Relaxed structures from a DFT study of an In vacancy near the interface of Al2O3 on cation-terminated In0.5Ga0.5As(001)

They can include metastable forms and reference structures, such as a clean host or a free molecule. Learned potentials proposed many of the starting structures, and made any amorphous part.

A periodic cell (Al116As96Ga56H4In55O196, net moment 1 μB), relaxed in HSE06:
523
Lattice="11.849 11.7451 0 -11.849 11.7451 0 0.4268 0.5867 31.418" pbc="T T T"
In -5.33 5.613 0.04
In -5.315 17.411 0.025
Ga -2.739 3.119 0.121
O -4.004 10.551 0.144
O 7.91 10.584 0.125
In 0.54 11.841 0.105
In -11.35 11.859 0.052
Ga -2.757 14.866 0.053
Ga 2.687 3.353 0.21
In -0.402 6.597 0.277
Ga 2.697 15.037 0.252
In -0.421 18.371 0.289
In -5.716 11.786 0.472
In 6.202 11.794 0.497
Ga -8.929 9.171 0.844
Ga 8.993 9.267 0.849
Ga -2.888 9.245 0.852
Ga 2.999 9.174 0.88
As 4.418 4.768 1.512
As -4.185 13.54 1.641
As -1.563 16.431 1.634
As 4.422 16.468 1.553
As -1.568 4.707 1.687
As 7.732 13.518 1.748
As -4.315 7.434 1.785
As 1.579 7.487 1.82
As -10.128 13.433 1.786
As -4.279 19.209 1.778
As -1.294 10.762 1.866
As 10.589 10.763 1.88
As 1.74 13.399 1.857
As 1.559 19.238 1.868
As -7.43 10.624 2.038
As 4.531 10.606 2.078
In -5.878 15.029 3.049
In 0.127 3.236 3.107
In 0.077 14.954 3.114
In 5.974 14.99 3.107
Ga 3.156 6.128 3.179
Ga -2.809 12.106 3.22
Ga -2.914 17.79 3.236
Ga 3.127 17.827 3.212
Ga -2.935 6.062 3.285
In -5.85 8.953 3.302
In 0.109 9.123 3.305
Ga 9.127 12.038 3.334
In 6.146 8.982 3.397
Ga 3.074 12.078 3.427
Ga -8.821 12.159 3.389
In 0.084 20.879 3.366
As 1.722 4.686 4.61
As -4.204 10.535 4.621
As 1.731 16.344 4.636
As -4.263 4.576 4.733
As -1.524 7.593 4.681
As 4.39 7.617 4.743
As -7.338 13.574 4.698
As -1.516 13.582 4.707
As -4.295 16.363 4.688
As -1.487 19.252 4.676
As -1.325 1.778 4.81
As -7.537 7.622 4.762
As 1.713 10.539 4.796
As 7.845 10.47 4.825
As 4.539 13.518 4.759
As -10.212 10.694 4.851
Ga 3.063 3.251 6.096
In 0.122 6.15 6.115
Ga -2.877 9.084 6.144
In -5.801 11.989 6.124
In 0.18 17.856 6.13
In -5.861 6.122 6.165
In 5.998 6.114 6.16
Ga 3.064 9.088 6.246
In 6.135 11.967 6.168
In 0.065 12.057 6.152
Ga 3.085 14.945 6.176
Ga -2.895 14.971 6.198
As 0.063 0.251 6.279
Ga -2.847 3.171 6.265
Ga -8.895 9.086 6.3
Ga -2.602 20.693 6.373
As 1.626 1.734 7.491
As -1.494 4.721 7.626
As 4.385 4.664 7.637
As -4.268 7.631 7.607
As 1.672 7.604 7.649
As 7.589 7.576 7.645
As -7.437 10.575 7.622
As -1.523 10.562 7.61
As 4.463 10.565 7.646
As -4.251 13.462 7.637
As 1.684 13.493 7.63
As -1.51 16.451 7.616
As 7.703 13.393 7.714
As 4.38 16.448 7.654
As 1.467 19.489 7.719
In -0.675 21.166 8.564
In 0.044 3.186 9.075
Ga 3.038 6.135 9.104
Ga -2.884 6.181 9.082
In -5.871 9.086 9.094
In 0.057 9.089 9.084
In 6.013 9.061 9.117
Ga -8.919 11.955 9.067
Ga -2.884 12.003 9.108
Ga 3.055 12.024 9.089
In -5.876 14.917 9.089
In 6.028 14.948 9.079
In 0.058 14.956 9.083
Ga -2.902 17.877 9.125
Ga 2.951 17.959 9.062
Ga 9.125 11.916 9.205
As 1.377 22.212 10.3
As -4.254 4.719 10.544
As 1.646 4.673 10.534
As 1.657 10.556 10.54
As -7.528 13.464 10.51
As 1.631 16.465 10.537
As -1.54 19.432 10.478
As 4.364 19.357 10.54
As -1.517 7.614 10.57
As 4.415 7.575 10.575
As -4.264 10.536 10.564
As 7.6 10.514 10.599
As -1.513 13.471 10.571
As 4.407 13.51 10.551
As 10.353 13.518 10.639
As -4.275 16.396 10.556
Ga 2.849 20.829 11.837
Ga 3.004 3.215 11.994
Ga -2.885 3.283 12.037
Ga 2.998 9.047 11.972
Ga 8.933 9.006 12.041
Ga -2.911 9.053 12.032
In -5.867 12.047 11.983
In 11.952 11.974 12.028
In 6.034 12.067 12.011
Ga -2.884 14.965 12.014
Ga 3.012 15.002 11.976
In 5.997 17.923 12.039
In 0.047 17.966 11.99
In 0.077 6.143 12.053
In 6.031 6.132 12.071
In 0.078 12.007 12.056
As -7.555 10.515 13.278
As 4.386 10.526 13.353
As 1.626 1.805 13.476
As 4.392 4.65 13.477
As 1.65 7.638 13.534
As -1.548 10.504 13.487
As 10.293 10.501 13.474
As -4.267 13.538 13.464
As 1.643 13.575 13.466
As 7.609 13.568 13.484
As -1.505 16.436 13.49
As 4.395 16.425 13.469
As 1.621 19.414 13.507
As -1.504 4.688 13.554
As -4.236 7.597 13.56
As -4.226 19.315 13.591
In -5.931 9.165 14.821
Ga -8.799 12.021 14.755
Ga 3.061 12.033 14.755
Ga 3.038 6.12 14.934
In 5.97 9.149 14.882
Ga -2.895 12.04 14.883
Ga 8.977 12.044 14.885
Ga 3.021 17.893 14.909
In -0.052 9.007 15.037
In -5.895 14.941 14.989
In 0.064 15.005 15.046
In 5.953 14.964 14.985
In -0.069 20.761 15.034
In 0.063 3.229 15.077
Ga -2.854 6.097 15.076
Ga -2.841 17.808 15.067
As -10.279 10.713 16.215
As 1.582 10.714 16.208
As -4.446 10.761 16.28
As 7.439 10.77 16.304
As -7.347 13.22 16.328
As 4.507 13.238 16.327
As 4.488 7.576 16.37
As -1.498 13.372 16.45
As 4.478 19.336 16.351
As 1.747 4.703 16.485
As 10.353 13.358 16.482
As -4.228 16.287 16.52
As 7.616 16.304 16.522
As 1.745 16.463 16.471
As -1.47 7.467 16.671
As -1.466 19.195 16.666
Ga 2.888 9.065 17.404
Ga 2.881 20.813 17.404
Ga -3.119 9.121 17.477
Ga 8.75 9.114 17.492
Ga -8.778 14.658 17.633
Ga 3.069 14.671 17.628
In -5.464 6.466 17.785
In 6.403 6.455 17.789
In 0.401 0.519 18.008
In 0.396 12.278 17.983
Ga -2.992 14.572 17.995
Ga 8.855 14.582 18.002
O 1.527 8.009 18.16
O 1.531 19.749 18.165
In 0.488 6.201 18.299
In -5.761 12.142 18.277
In 6.092 12.147 18.277
In 0.485 17.946 18.295
O -4.482 8.168 18.385
O 7.375 8.164 18.388
O 1.622 2.132 18.588
O 1.618 13.885 18.58
O -3.999 13.238 18.923
O 7.848 13.247 18.931
O -7.507 15.082 18.946
O 4.337 15.086 18.947
H -2.229 3.731 19.02
H -2.218 15.455 19.016
O -9.011 10.02 19.09
O 2.839 10.023 19.086
O -3.087 10.162 19.103
O 8.767 10.156 19.119
O 3.392 6.023 19.515
O 3.392 17.773 19.519
Al 1.381 8.994 19.594
O -7.489 12.452 19.6
O 4.366 12.453 19.6
Al 1.382 20.732 19.6
O -6.097 10.264 19.675
O 5.752 10.26 19.676
O 0.741 4.635 19.761
Al 4.597 4.839 19.792
Al -4.611 9.3 19.755
Al 7.238 9.297 19.757
O 0.737 16.379 19.757
Al 4.595 16.587 19.794
O -5.764 17.579 19.782
O 6.081 17.585 19.781
O -0.309 9.357 19.858
O -0.195 11.784 19.903
O 11.655 11.782 19.929
O -0.307 21.1 19.859
Al 1.177 2.97 20.074
Al -1.641 10.641 20.112
Al 10.213 10.64 20.127
Al -7.785 10.794 20.143
Al 4.066 10.795 20.142
Al 1.177 14.715 20.072
O -0.04 6.967 20.462
O -0.033 18.713 20.466
Al -7.443 13.998 20.578
Al 4.404 14 20.579
Al -3.805 13.225 20.745
O -0.352 2.508 20.825
Al 8.04 13.228 20.753
O -0.348 14.25 20.835
O 2.3 8.326 20.949
O -5.541 13.958 20.898
O 6.304 13.963 20.906
Al 3.127 6.816 20.995
Al 3.127 18.559 21.003
O 2.302 20.069 20.956
O 2.628 2.939 21.09
O -2.245 12.235 21.104
O 9.599 12.236 21.118
O 2.627 14.685 21.09
Al 0.484 5.524 21.243
O -4.628 8.212 21.191
O 7.226 8.208 21.193
Al 0.486 17.267 21.242
Al -0.81 8.349 21.337
Al -0.804 20.092 21.342
Al -5.622 6.713 21.351
Al 6.231 6.71 21.351
O -2.238 9.536 21.393
O -7.064 15.771 21.376
O 4.782 15.775 21.378
O -2.228 21.277 21.404
O -3.242 14.841 21.499
O 8.602 14.847 21.501
Al -0.387 12.578 21.598
Al 11.454 12.59 21.619
O -8.626 10.628 21.797
O 3.219 10.631 21.793
Al -1.519 3.29 21.945
O -4.463 11.941 21.926
O 7.378 11.944 21.932
Al -5.099 15.433 21.907
Al 6.746 15.44 21.913
O 2.149 5.668 21.989
O 4.585 6.929 21.978
Al -1.517 15.031 21.956
O 2.149 17.407 21.99
O 4.584 18.675 21.987
O -0.858 4.916 22.234
O -7.504 12.945 22.171
O 4.34 12.951 22.174
O -0.855 16.659 22.232
O -4.878 17.184 22.349
Al 3.1 4.09 22.433
O -10.569 12.674 22.383
O 1.278 12.676 22.381
Al 3.1 15.833 22.438
O 6.964 17.19 22.354
O -1.921 7.398 22.468
Al -3.324 8.554 22.488
O 0.374 9.042 22.526
Al 2.191 9.256 22.465
O -1.912 19.139 22.476
Al -3.318 20.296 22.49
O 0.377 20.793 22.53
Al 2.194 21 22.472
Al -5.825 12.84 22.611
Al 6.02 12.848 22.616
Al -2.823 11.492 22.795
Al 9.016 11.5 22.806
Al -8.942 12.117 22.813
Al 2.904 12.119 22.814
O -0.938 11.433 22.99
O 10.903 11.438 23.014
O -0.806 2.328 23.255
O -0.808 14.09 23.28
O -5.279 14.439 23.353
O 6.564 14.449 23.362
Al -1.537 6.039 23.49
Al -1.525 17.778 23.495
O 1.639 3.752 23.604
O 2.922 8.107 23.625
O 1.646 15.492 23.616
O 2.921 19.846 23.633
O 4.189 4.763 23.692
O -3.257 9.963 23.657
O 8.589 9.963 23.658
O 4.194 16.507 23.697
Al 1.069 2.067 23.782
Al 3.841 6.567 23.791
O -4.211 7.694 23.833
Al -0.006 10.224 23.805
Al 1.057 13.811 23.784
Al 3.849 18.311 23.804
O -4.206 19.432 23.834
Al -0.005 21.97 23.811
Al -4.54 5.994 24.042
O -2.951 12.891 23.958
O 8.881 12.909 23.959
Al -4.519 17.728 24.033
O 1.824 10.327 24.061
O 1.828 22.074 24.065
O -2.866 5.188 24.246
O -2.853 16.92 24.246
O -0.067 6.368 24.441
O -5.629 12.208 24.383
O 6.211 12.218 24.386
O -9.016 13.036 24.355
O 2.829 13.025 24.36
O -0.054 18.101 24.449
Al -4.457 13.515 24.583
Al 7.377 13.527 24.6
Al 1.214 5.116 24.716
O 5.306 6.815 24.732
Al 1.228 16.851 24.736
O 5.315 18.562 24.744
Al -1.507 13.443 24.931
Al 10.347 13.438 24.908
Al -3.635 8.948 25.091
Al 8.217 8.945 25.09
Al 2.434 8.976 25.087
Al 2.438 20.724 25.093
O 0.276 1.466 25.233
O 2.658 5.95 25.238
O -0.79 9.568 25.234
O 0.273 13.202 25.239
Al -6.78 16.431 25.239
Al 5.068 16.411 25.247
O -5.017 16.543 25.241
O 6.831 16.538 25.247
O -0.784 21.306 25.239
O 2.674 17.683 25.26
O -5.455 9.557 25.412
O 6.393 9.558 25.392
O -2.342 7.574 25.557
O -2.331 19.316 25.55
Al -3.282 4.153 25.72
Al -0.415 7.778 25.704
Al -3.282 15.895 25.728
Al -0.407 19.516 25.706
O -1.58 3.371 25.789
O -1.575 15.116 25.824
Al -6.414 8.166 25.905
Al 5.432 8.17 25.879
Al -5.721 11.243 25.872
Al 6.12 11.238 25.865
Al -8.118 13.232 25.878
Al 3.732 13.214 25.881
O -3.968 14.265 26.036
O -7.203 14.805 25.967
O 4.653 14.784 25.969
O 7.872 14.272 26.063
O 1.279 8.326 26.214
O 3.761 8.759 26.207
O 1.285 20.058 26.212
O 3.764 20.511 26.213
O 1.059 4.325 26.302
O -2.062 12.261 26.313
O 9.79 12.255 26.284
O 1.075 16.054 26.321
O -7.221 11.846 26.549
O 4.619 11.821 26.547
O -3.213 9.71 26.685
O 8.633 9.709 26.683
Al -1.524 10.516 26.694
Al 10.327 10.514 26.694
Al 0.774 1.064 26.837
Al 0.785 12.797 26.836
O 4.549 5.391 26.899
O 4.569 17.109 26.915
Al 2.644 5.124 27.001
Al 2.658 16.855 27.028
Al -0.397 3.68 27.089
O -0.681 6.584 27.058
Al -2.445 6.665 27.061
O -5.24 7.475 27.09
O 6.59 7.499 27.087
O 0.289 11.181 27.064
O -9.42 13.245 27.117
O 2.435 13.236 27.125
Al -0.38 15.41 27.113
O -0.676 18.319 27.061
Al -2.438 18.409 27.054
O 0.284 22.936 27.06
O -4.856 12.062 27.235
O 6.989 12.063 27.221
O -3.097 5.055 27.265
O -3.127 16.82 27.257
Al 8.5 13.035 27.372
Al -3.357 13.066 27.4
Al 2.643 8.107 27.593
Al 2.638 19.847 27.593
Al -6.982 15.444 27.732
Al 4.89 15.413 27.737
O -0.258 2.086 27.872
O -0.249 13.807 27.888
O 1.956 6.469 27.974
Al -4.176 8.855 28.031
Al 7.665 8.855 28.025
O 1.956 18.206 27.988
Al 5.61 6.366 28.13
Al 5.636 18.079 28.132
O 3.117 3.831 28.195
O -0.983 9.458 28.207
O 3.14 15.558 28.215
O -0.988 21.214 28.211
Al 0.298 6.22 28.445
O 4.197 7.59 28.419
O 6.099 9.742 28.446
Al 5.459 12.118 28.369
Al -6.398 12.16 28.36
O 4.203 19.314 28.401
O -2.954 7.477 28.476
O -5.742 9.695 28.463
O 4.949 13.846 28.476
O -6.914 13.879 28.477
O 8.834 14.424 28.533
O -3.168 14.457 28.529
O -5.599 16.409 28.49
O 6.301 16.361 28.478
Al 0.297 17.958 28.455
O -2.952 19.229 28.459
Al 0.425 10.394 28.6
Al 0.403 22.175 28.613
O -0.07 4.511 28.683
O 2.016 9.531 28.697
Al -8.742 13.723 28.747
Al -3.865 16.015 28.725
Al 8.042 15.968 28.732
O -0.053 16.243 28.702
O 2 21.289 28.676
O 9.266 12.071 28.833
Al 3.12 13.701 28.758
O -2.564 12.116 28.886
O -8.098 11.925 29.141
O 3.754 11.906 29.147
Al 10.596 13.166 29.225
Al -1.145 13.075 29.267
Al -6.622 8.558 29.435
Al 5.238 8.592 29.427
Al -1.821 8.486 29.457
O -3.349 9.543 29.491
O 8.473 9.519 29.505
Al -1.824 20.233 29.451
O -0.359 7.204 29.683
Al -8.78 10.489 29.746
O 0.002 11.723 29.743
O -0.37 18.941 29.688
O -0.062 23.531 29.717
O -5.656 7.095 29.77
O 6.218 7.144 29.751
Al 3.073 10.483 29.779
Al -3.753 11.185 29.792
Al 8.099 11.171 29.783
O -5.314 12.046 29.846
O 1.751 2.15 29.915
O 6.552 12.052 29.863
O 1.756 13.865 29.926
Al 0.66 3.547 30.014
Al 0.677 15.273 30.032
O -3.53 16.527 30.445
O -3.521 4.722 30.467
O -0.936 2.688 30.568
O -7.644 9.384 30.58
O 4.236 9.396 30.596
O -0.927 14.404 30.553
H 4.176 14.99 30.701
H -7.687 15.053 30.657
O 1.5 4.668 31.062
O 1.527 16.368 31.091
O -1.409 8.765 31.198
O -9.678 10.79 31.227
O -1.381 20.549 31.178
O 2.228 10.794 31.285
